Computed values

LaCuOS (No. 129), (102) surface / r2SCAN+rVV10 / surface energy: 0.84 J/m²
Ca2Pd2Ge (Fdd2), (011) surface / r²SCAN / surface energy: 0.99 J/m²
CaSn2O4 (Imma), (011) surface / r²SCAN (remark: may be polar) / surface energy: 0.99 J/m²
YInTe2 (R-3m), (0001) surface / r2SCAN+rVV10 / surface energy: 0.27 J/m²
BeZnSi2As4 (No. 82), (101) surface / r²SCAN / surface energy: 0.99 J/m²
Ag3Pb2Cl7 (Cmc21), (601) surface / r2SCAN+rVV10 / surface energy: 0.35 J/m²
C6O3N6 (No. 4), (10-2) surface / r2SCAN+rVV10 / surface energy: 0.15 J/m²
CrAu4 (No. 87), (301) surface / r²SCAN / surface energy: 1.19 J/m²
CuMg2GaSe4 (No. 121), (101) surface / r²SCAN / surface energy: 0.54 J/m²
Mg2Ge2SbP3 (No. 5), (11-1) surface / r²SCAN / surface energy: 0.68 J/m²
Ba4TiNb9O18 (P4/mmm), (001) surface / r²SCAN / surface energy: 1.03 J/m²
NbAu3 (I4/mmm), (112) surface / r2SCAN+rVV10 / surface energy: 1.58 J/m²